Calculations on a free-standing 2D crystal of SnGeBi₄Se₈ (strained +1% along both in-plane axes) with BLYP+D3(BJ) (remark: doubtful) yield an electron work function of 5.42 eV.

Calculations on a free-standing 2D crystal of TiS₂ (titanium disulfide) with rev-vdW-DF2 yield an electron work function of 5.95 eV.

Calculations on a free-standing 2D crystal of Ti₂MoS₆ with HSE (remark: doubtful: this k-mesh is coarse for a metal) yield an electron work function of 5.92 eV.

With GGA-PBEsol, we obtain for a free-standing 2D crystal of PuI₃ (plutonium triiodide) (remark: doubtful) an electron work function of 5.17 eV.